[r²SCAN+rVV10] AgPrSb2 in P4/nmm: electrons per atom (filled shells, Sb 5p) = 3.6, band centre from the Fermi level (filled shells, Sb 5p) = -2.63 eV
[r2SCAN meta-GGA] V6Ge2B in P-62m: electrons per atom (filled shells, V 3d) = 4.0, band centre from the Fermi level (filled shells, V 3d) = -1.91 eV, electrons per atom (filled shells, Ge 4s) = 1.4, band centre from the Fermi level (filled shells, Ge 4s) = -9.66 eV, electrons per atom (filled shells, Ge 4p) = 3.1, band centre from the Fermi level (filled shells, Ge 4p) = -3.78 eV
[r2SCAN meta-GGA] Cu2RuY8 in C2/m: electrons per atom (filled shells, Y 4d) = 2.1, band centre from the Fermi level (filled shells, Y 4d) = -1.31 eV, electrons per atom (filled shells, Ru 4d) = 7.5, band centre from the Fermi level (filled shells, Ru 4d) = -1.86 eV, electrons per atom (filled shells, Cu 3d) = 9.6, band centre from the Fermi level (filled shells, Cu 3d) = -3.16 eV
[r²SCAN+rVV10] AgBa6P2 in P-31m: electrons per atom (filled shells, Ba 5p) = 6.0, band centre from the Fermi level (filled shells, Ba 5p) = -14.29 eV, electrons per atom (filled shells, Ag 4d) = 9.9, band centre from the Fermi level (filled shells, Ag 4d) = -4.76 eV, electrons per atom (filled shells, P 3p) = 5.0, band centre from the Fermi level (filled shells, P 3p) = -1.93 eV
[r2SCAN meta-GGA] Cs3SrB2O6 in P-3m1: electrons per atom (filled shells, Cs 5p) = 5.9, band centre from the Fermi level (filled shells, Cs 5p) = -7.58 eV, electrons per atom (filled shells, B 2p) = 1.1, band centre from the Fermi level (filled shells, B 2p) = -3.90 eV, electrons per atom (filled shells, O 2p) = 5.1, band centre from the Fermi level (filled shells, O 2p) = -2.42 eV
[r²SCAN+rVV10] MgRb6Cl8 in Fm-3m: electrons per atom (filled shells, Rb 4p) = 6.0, band centre from the valence band top (filled shells, Rb 4p) = -8.38 eV, electrons per atom (filled shells, Cl 3p) = 5.8, band centre from the valence band top (filled shells, Cl 3p) = -0.65 eV
[r²SCAN+rVV10] C15H15ClCuN3 in Cmc21: electrons per atom (filled shells, N 2p) = 3.2, band centre from the valence band top (filled shells, N 2p) = -5.37 eV, electrons per atom (filled shells, H 1s) = 0.6, band centre from the valence band top (filled shells, H 1s) = -6.74 eV, electrons per atom (filled shells, Cu 3d) = 9.7, band centre from the valence band top (filled shells, Cu 3d) = -0.60 eV
[r2SCAN meta-GGA] Al3Ni4Ti in P4/mmm: electrons per atom (filled shells, Ti 3d) = 2.9, band centre from the Fermi level (filled shells, Ti 3d) = -2.69 eV, electrons per atom (filled shells, Ni 3d) = 8.9, band centre from the Fermi level (filled shells, Ni 3d) = -2.46 eV, electrons per atom (filled shells, Al 3p) = 2.5, band centre from the Fermi level (filled shells, Al 3p) = -4.18 eV
[r²SCAN+U] Fe2Sr4TlO9 in Fmm2: electrons per atom (filled shells, O 2p) = 5.2, band centre from the Fermi level (filled shells, O 2p) = -2.44 eV
[r2SCAN meta-GGA] NaBi3O10As2 in P1: electrons per atom (filled shells, Bi 6s) = 1.8, band centre from the valence band top (filled shells, Bi 6s) = -8.03 eV, electrons per atom (filled shells, Bi 6p) = 1.3, band centre from the valence band top (filled shells, Bi 6p) = -3.59 eV, electrons per atom (filled shells, As 4s) = 0.5, band centre from the valence band top (filled shells, As 4s) = -8.44 eV
[r2SCAN meta-GGA] InCu6Pd12 in R-3: electrons per atom (filled shells, Pd 4d) = 9.4, band centre from the Fermi level (filled shells, Pd 4d) = -2.56 eV, electrons per atom (filled shells, Cu 3d) = 9.8, band centre from the Fermi level (filled shells, Cu 3d) = -2.08 eV, electrons per atom (filled shells, In 5s) = 1.1, band centre from the Fermi level (filled shells, In 5s) = -6.57 eV
[r2SCAN meta-GGA] AuCuLa2 in P2_1/m: electrons per atom (filled shells, La 5d) = 2.3, band centre from the Fermi level (filled shells, La 5d) = -1.89 eV, electrons per atom (filled shells, La 4f) = 0.2, band centre from the Fermi level (filled shells, La 4f) = -1.83 eV, electrons per atom (filled shells, Cu 3d) = 9.7, band centre from the Fermi level (filled shells, Cu 3d) = -3.08 eV
[r2SCAN meta-GGA] Ga2AuAgSr in Imm2: electrons per atom (filled shells, Ga 4p) = 2.6, band centre from the Fermi level (filled shells, Ga 4p) = -2.84 eV
[r²SCAN+rVV10] NaCsSeCl6 in P312: electrons per atom (filled shells, Cs 5p) = 6.0, band centre from the valence band top (filled shells, Cs 5p) = -6.12 eV, electrons per atom (filled shells, Se 4p) = 2.9, electrons per atom (filled shells, Cl 3p) = 5.5, band centre from the valence band top (filled shells, Cl 3p) = -1.20 eV
[r²SCAN+rVV10] fluorite-type SrCl2 in Fm-3m: electrons per atom (filled shells, Cl 3p) = 5.8, band centre from the valence band top (filled shells, Cl 3p) = -1.31 eV
[r²SCAN+U] Cu3FeCmTi3O12 in R-3: electrons per atom (filled shells, Cu 3d) = 9.2, band centre from the valence band top (filled shells, Cu 3d) = -3.50 eV, electrons per atom (filled shells, Fe 3d) = 5.6, band centre from the valence band top (filled shells, Fe 3d) = -5.80 eV, electrons per atom (filled shells, Cm 6d) = 1.1, band centre from the valence band top (filled shells, Cm 6d) = -3.42 eV
[r2SCAN meta-GGA] Al2Cu2IrNiTi2 in P-4m2: electrons per atom (filled shells, Ti 3d) = 2.9, band centre from the Fermi level (filled shells, Ti 3d) = -2.34 eV, electrons per atom (filled shells, Ni 3d) = 8.8, band centre from the Fermi level (filled shells, Ni 3d) = -2.23 eV, electrons per atom (filled shells, Ir 5d) = 8.1, band centre from the Fermi level (filled shells, Ir 5d) = -3.49 eV
[r2SCAN meta-GGA] HfFeSb in P-62m: electrons per atom (filled shells, Hf 5d) = 3.4, band centre from the Fermi level (filled shells, Hf 5d) = -2.94 eV, electrons per atom (filled shells, Fe 3d) = 6.9, band centre from the Fermi level (filled shells, Fe 3d) = -2.52 eV, electrons per atom (filled shells, Sb 5s) = 1.4, band centre from the Fermi level (filled shells, Sb 5s) = -11.26 eV
[r2SCAN meta-GGA] Li3Au3In2 in R3m: electrons per atom (filled shells, Au 5d) = 9.7, band centre from the Fermi level (filled shells, Au 5d) = -4.80 eV, electrons per atom (filled shells, In 5s) = 1.4, band centre from the Fermi level (filled shells, In 5s) = -5.96 eV, electrons per atom (filled shells, In 5p) = 2.7, band centre from the Fermi level (filled shells, In 5p) = -3.03 eV
[r²SCAN+rVV10] AlSe in C2/m: electrons per atom (filled shells, Al 3p) = 1.8, electrons per atom (filled shells, Se 4p) = 4.5, band centre from the valence band top (filled shells, Se 4p) = -3.33 eV
[r2SCAN meta-GGA] Sc2BaF8 in C2: electrons per atom (filled shells, Ba 5p) = 6.0, band centre from the valence band top (filled shells, Ba 5p) = -8.33 eV, electrons per atom (filled shells, Sc 3d) = 1.0, band centre from the valence band top (filled shells, Sc 3d) = -2.21 eV, electrons per atom (filled shells, F 2p) = 5.6, band centre from the valence band top (filled shells, F 2p) = -1.42 eV
[r2SCAN meta-GGA] Tc4ThGe2 in Cmmm: electrons per atom (filled shells, Ge 4s) = 1.3, band centre from the Fermi level (filled shells, Ge 4s) = -9.30 eV, electrons per atom (filled shells, Ge 4p) = 2.9, band centre from the Fermi level (filled shells, Ge 4p) = -3.40 eV
[r2SCAN meta-GGA] ZnAu7Ba2 in P-4m2: electrons per atom (filled shells, Ba 5p) = 6.0, band centre from the Fermi level (filled shells, Ba 5p) = -13.80 eV, electrons per atom (filled shells, Au 5d) = 9.8, band centre from the Fermi level (filled shells, Au 5d) = -4.33 eV, electrons per atom (filled shells, Zn 3d) = 10, band centre from the Fermi level (filled shells, Zn 3d) = -7.52 eV
[r2SCAN meta-GGA] Ta9O25As in I-4: electrons per atom (filled shells, O 2p) = 4.9, band centre from the valence band top (filled shells, O 2p) = -2.48 eV
[r2SCAN meta-GGA] SnZn2Ba5 in I4/mcm: electrons per atom (filled shells, Sn 5p) = 4.4, band centre from the Fermi level (filled shells, Sn 5p) = -1.16 eV
[r²SCAN+rVV10] Ca4ScSe5 in I4/mmm: electrons per atom (filled shells, Sc 3d) = 1.8, band centre from the Fermi level (filled shells, Sc 3d) = -2.98 eV, electrons per atom (filled shells, Se 4p) = 5.3, band centre from the Fermi level (filled shells, Se 4p) = -4.29 eV
[r²SCAN+U+rVV10] Fe2MnI6Br2 in P-3: electrons per atom (filled shells, Br 4p) = 5.4, band centre from the valence band top (filled shells, Br 4p) = -1.57 eV
[r²SCAN+rVV10] C20H14ClNO3 in P-1: electrons per atom (filled shells, N 2p) = 3.7, band centre from the valence band top (filled shells, N 2p) = -6.31 eV, electrons per atom (filled shells, Cl 3p) = 5.1, band centre from the valence band top (filled shells, Cl 3p) = -3.62 eV
[r2SCAN meta-GGA] TiRhIn in P-62m: electrons per atom (filled shells, In 5p) = 2.4, band centre from the Fermi level (filled shells, In 5p) = -3.02 eV
[r2SCAN meta-GGA] Cu6OF11 in P1: electrons per atom (filled shells, Cu 3d) = 9.1, band centre from the valence band top (filled shells, Cu 3d) = -2.29 eV, electrons per atom (filled shells, O 2p) = 5.0, band centre from the valence band top (filled shells, O 2p) = -2.60 eV, electrons per atom (filled shells, F 2p) = 5.7, band centre from the valence band top (filled shells, F 2p) = -4.48 eV
[r2SCAN meta-GGA] Al3CuCs2F12 in R-3m: electrons per atom (filled shells, F 2p) = 5.7, band centre from the valence band top (filled shells, F 2p) = -7.54 eV
[r2SCAN meta-GGA] Ir2RuCoLa8 in P2/m: electrons per atom (filled shells, La 5d) = 2.1, band centre from the Fermi level (filled shells, La 5d) = -1.90 eV, electrons per atom (filled shells, La 4f) = 0.2, band centre from the Fermi level (filled shells, La 4f) = -1.94 eV, electrons per atom (filled shells, Co 3d) = 8.0, band centre from the Fermi level (filled shells, Co 3d) = -1.58 eV